Calculated properties

| formula | symmetry | functional | Au-site bond length averaged over the 10 nearest neighbours [Å] |
|---|---|---|---|
| Au₂NiPdSi₄ | #6 | DFT-PBEsol | 2.731 |